First-principles data

crystal	system	theory	remark	adsorption energy (negative if bound) [eV]
ClF adsorbed on silanol-terminated α-cristobalite SiO2(101), 4.9 single (non-geminal) silanols per nm²	undissociated, 0.61 molecules/nm²	ωB97M-V//r2SCAN+rVV10	the same calculation in r2SCAN+rVV10 missed its lab check	-0.36